DFT results

## low-density a-InGaZnO4 (ρ = 5.24 g/cm³), In atom (neighbours O at 2.06, 2.07, 2.09 and 2.30 Å; H at 1.80 Å; nearest metal Zn at 2.98 Å; 1.8 Å from the defect) at an O vacancy holding one H (charge +1; as H on metal; the missing O was bonded to 2 In and 2 Zn; nearest metals In at 2.0 Å, Zn at 2.2 Å, In at 2.2 Å, Zn at 2.3 Å and Ga at 3.4 Å)
r2SCAN ΔSCF results
remark: not checked against measurements; a learned potential made the glass; without the cell's charged background, about 0.2 eV higher per unit of positive charge
core-electron binding energy shift ΔCEBE of In 3d from the In mean in the defect-free film: -0.05 eV

## bixbyite In2O3 in Ia-3, Se substitutional on O (SeO), charge +2, atom: In with 4 O at 2.06 to 2.14 Å and 1 Se at 2.45 Å, 2.4 Å from the defect
HSE06 ΔSCF on r2SCAN geometries results
remark: such values missed their lab check, which had only other elements
In 3d core-level shift relative to the same site in the perfect crystal: 1.05 eV
ΔE_B(In 3d) relative to the perfect-crystal In site average: 1.07 eV

## amorphous InGaZnO_x (In/Ga/Zn molar ratio 3/1/2), In atom (with a share of the trapped electrons; neighbours O at 2.18, 2.21, 2.27, 2.29 and 2.33 Å; nearest metal In at 2.88 Å; 3.69 Å from the defect) at interstitial H (charge -1; as a hydroxyl; nearest metals Zn at 2.3 Å, Zn at 2.5 Å, In at 2.8 Å, In at 2.8 Å and Zn at 2.9 Å)
HSE06 ΔSCF on r2SCAN geometries results
remark: not checked against measurements; a learned potential made the glass; it may ionize in a larger cell; metals trap two of the electrons, and in HSE06 such forms are almost never as stable as charge +1; without the cell's charged background, about 0.2 eV higher per unit of positive charge
core-electron binding energy shift ΔCEBE of In 3d from the In mean in the defect-free film: -0.83 eV

## amorphous InGaZnO_x (In/Ga/Zn molar ratio 3/1/1), In atom (with a share of the trapped electrons; neighbours O at 2.06, 2.07, 2.18 and 2.18 Å; nearest metal In at 2.72 Å; 2.48 Å from the defect) at interstitial H (charge -1; as a hydroxyl; nearest metals Ga at 2.3 Å, In at 2.5 Å, In at 2.5 Å, In at 2.8 Å and Ga at 2.9 Å)
r2SCAN ΔSCF results
remark: not checked against measurements; a learned potential made the glass; it may ionize in a larger cell; metals trap two of the electrons, and in HSE06 such forms are almost never as stable as charge +1; includes a lasting rearrangement of the glass; without the cell's charged background, about 0.2 eV higher per unit of positive charge
core-electron binding energy shift ΔCEBE of In 3d from the In mean in the defect-free film: -0.61 eV

## amorphous InGaZnO_x (In/Ga/Zn molar ratio 1/1/4), In atom (with a share of the trapped electrons; neighbours O at 2.21, 2.26, 2.31 and 2.65 Å; nearest metal Zn at 2.97 Å; 2.1 Å from the defect) at an O vacancy holding one H (charge -1; as H on metal; the missing O was bonded to 1 In, 1 Ga and 1 Zn; nearest metals Ga at 2.0 Å, In at 2.1 Å, Zn at 2.4 Å, In at 3.2 Å and Zn at 3.5 Å)
r2SCAN ΔSCF results
remark: not checked against measurements; a learned potential made the glass; it may ionize in a larger cell; metals trap two of the electrons, and in HSE06 such forms are almost never as stable as charge +1; without the cell's charged background, about 0.2 eV higher per unit of positive charge
core-electron binding energy shift ΔCEBE of In 3d from the In mean in the defect-free film: -0.98 eV

## amorphous In-Ga-Zn oxide (In:Ga:Zn = 4:2:3), In atom (with a share of the trapped electrons; neighbours O at 2.17, 2.20, 2.26 and 2.28 Å; nearest metal In at 3.18 Å; 5.02 Å from the defect) at interstitial H (charge -1; as a hydroxyl; nearest metals Zn at 2.5 Å, In at 2.7 Å, In at 2.7 Å, In at 2.9 Å and Ga at 3.1 Å)
HSE06 ΔSCF on r2SCAN geometries results
remark: not checked against measurements; a learned potential made the glass; it may ionize in a larger cell; metals trap two of the electrons, and in HSE06 such forms are almost never as stable as charge +1; without the cell's charged background, about 0.2 eV higher per unit of positive charge
core-electron binding energy shift ΔCEBE of In 3d from the In mean in the defect-free film: -0.40 eV

## amorphous oxide of In and Ga in the atomic ratio 1:1, In atom (with a share of the trapped electrons; neighbours O at 2.11, 2.15 and 2.20 Å; nearest metal Ga at 2.62 Å; 1.71 Å from the defect) at an O vacancy (charge 0; the missing O was bonded to 2 In and 1 Ga; nearest metals Ga at 1.5 Å, In at 1.7 Å, In at 2.7 Å, Ga at 3.1 Å and Ga at 3.2 Å)
r2SCAN ΔSCF results
remark: not checked against measurements; a learned potential made the glass
core-electron binding energy shift ΔCEBE of In 3d from the In mean in the defect-free film: -0.01 eV

## amorphous InGaZnO_x (In/Ga/Zn molar ratio 10/1/1), In atom (neighbours O at 2.19, 2.20, 2.24, 2.24 and 2.24 Å; H at 1.85 Å; nearest metal In at 3.28 Å; 1.85 Å from the defect) at interstitial H (charge -1; as H on metal; nearest metals In at 1.9 Å, In at 2.3 Å, In at 2.9 Å, Ga at 3.1 Å and Ga at 3.4 Å)
r2SCAN ΔSCF results
remark: not checked against measurements; a learned potential made the glass; usually not the lowest form at this charge; without the cell's charged background, about 0.2 eV higher per unit of positive charge
core-electron binding energy shift ΔCEBE of In 3d from the In mean in the defect-free film: -0.04 eV

## amorphous InGaZnO_x (In/Ga/Zn molar ratio 2/1/1), In atom (with a share of the trapped electrons; neighbours O at 2.11, 2.20, 2.23, 2.37 and 2.41 Å; nearest metal Ga at 2.87 Å; 1.83 Å from the defect) at an O vacancy (charge 0; the missing O was bonded to 1 In, 1 Ga and 1 Zn; nearest metals Ga at 1.4 Å, In at 1.8 Å, Zn at 2.0 Å, In at 3.6 Å and In at 3.8 Å)
r2SCAN ΔSCF results
remark: not checked against measurements; a learned potential made the glass
core-electron binding energy shift ΔCEBE of In 3d from the In mean in the defect-free film: -0.43 eV

## bilayer of a-SiO2 on top of a-InGaZnO4, In atom (bonded to 5 O at 2.00 to 2.34 Å; 3.4 Å from the defect's centre; 0.6 Å into the amorphous SiO2 from the interface) at an O vacancy (charge +2; 1.3 Å into the amorphous InGaZnO4 from the interface) in a stack
r2SCAN ΔSCF on HSE06 geometries results
remark: atoms' shifts narrowly missed their lab check; one small model of the interface; includes a wider rearrangement of the stack; atoms move off their sites; not converged with the cell's size
XPS binding-energy shift of In 3d from the same atom's defect-free value: 1.37 eV

## amorphous InGaZnO_x (In/Ga/Zn molar ratio 4/1/1), In atom (with a share of the trapped electrons; neighbours O at 2.08, 2.15 and 2.16 Å; nearest metal Zn at 2.74 Å; 1.78 Å from the defect) at an O vacancy holding one H (charge -1; as H on metal; the missing O was bonded to 1 In and 2 Ga; nearest metals Zn at 1.7 Å, In at 1.8 Å, In at 2.3 Å, In at 2.4 Å and Ga at 3.5 Å)
HSE06 ΔSCF on r2SCAN geometries results
remark: not checked against measurements; a learned potential made the glass; metals trap two of the electrons, and in HSE06 such forms are almost never as stable as charge +1; without the cell's charged background, about 0.2 eV higher per unit of positive charge
core-electron binding energy shift ΔCEBE of In 3d from the In mean in the defect-free film: 0.07 eV

## amorphous In-Ga-Zn oxide (In:Ga:Zn = 5:1:6), In atom (neighbours O at 2.05, 2.07, 2.16, 2.19 and 2.22 Å; nearest metal In at 3.14 Å), defect-free, quenched sample 2
r2SCAN ΔSCF results
remark: not checked against measurements; a learned potential made the glass
core-electron binding energy shift ΔCEBE of In 3d from the In mean in the defect-free film: 0.13 eV

## amorphous Al2O3 on amorphous InGaZnO4, In atom (bonded to 5 O at 2.12 to 2.35 Å and 1 N at 2.26 Å; bonded to the added N; 1.0 Å into the amorphous InGaZnO4 from the interface) at an O vacancy with added NH (charge +2; 1.4 Å into the amorphous InGaZnO4 from the interface) in a stack
r2SCAN ΔSCF on HSE06 geometries results
remark: atoms' shifts narrowly missed their lab check; one small model of the interface; includes a wider rearrangement of the stack; the passivant doesn't stay bonded at the defect
In 3d XPS peak shift toward higher binding energy from the average position inside the amorphous InGaZnO4 before the defect is introduced: 0.15 eV

## amorphous InGaZnO_x (In/Ga/Zn molar ratio 1/4/1), In atom (with a share of the trapped electrons; neighbours O at 2.13, 2.18, 2.20 and 2.26 Å; nearest metal Ga at 2.65 Å; 4.54 Å from the defect) at interstitial H (charge -1; as a hydroxyl; nearest metals Ga at 2.4 Å, In at 2.4 Å, Ga at 2.6 Å, Ga at 2.7 Å and Ga at 3.3 Å)
LAK ΔSCF on r2SCAN geometries results
remark: not checked against measurements; a learned potential made the glass; metals trap two of the electrons, and in HSE06 such forms are almost never as stable as charge +1; includes a lasting rearrangement of the glass; without the cell's charged background, about 0.2 eV higher per unit of positive charge
core-electron binding energy shift ΔCEBE of In 3d from the In mean in the defect-free film: -0.60 eV

## amorphous InGaZnO_x (In/Ga/Zn molar ratio 1/1/2), In atom (neighbours O at 2.05, 2.14, 2.19, 2.22, 2.25 and 2.36 Å; nearest metal Zn at 3.01 Å; 2.95 Å from the defect) at interstitial H (charge +1; as a hydroxyl; nearest metals Zn at 2.4 Å, Zn at 2.6 Å, Zn at 2.9 Å, In at 2.9 Å and In at 3.4 Å)
LAK ΔSCF on r2SCAN geometries results
remark: not checked against measurements; a learned potential made the glass; without the cell's charged background, about 0.2 eV higher per unit of positive charge
core-electron binding energy shift ΔCEBE of In 3d from the In mean in the defect-free film: 0.24 eV

## amorphous oxide of In and Ga in the atomic ratio 3:1, In atom (neighbours O at 2.11, 2.13, 2.14, 2.18, 2.22 and 2.28 Å; nearest metal In at 3.16 Å; 2.71 Å from the defect) at interstitial H (charge +1; as a hydroxyl; nearest metals In at 2.4 Å, Ga at 2.7 Å, In at 2.7 Å, In at 2.8 Å and In at 2.9 Å)
LAK ΔSCF on r2SCAN geometries results
remark: not checked against measurements; a learned potential made the glass; without the cell's charged background, about 0.2 eV higher per unit of positive charge
core-electron binding energy shift ΔCEBE of In 3d from the In mean in the defect-free film: -0.09 eV